Simulation summary

| Crystal | Space group | Method | Remark | mh* (harmonic average over directions) [m₀] |
|---|---|---|---|---|
| BaSiAs2O8 | C2/m, #12 | GGA-PBEsol | doubtful | 2.240 |